Simulation summary

Calculations on KSbSe2 in P2/c with HSE06@PBE yield a calculated band gap of 1.80 eV.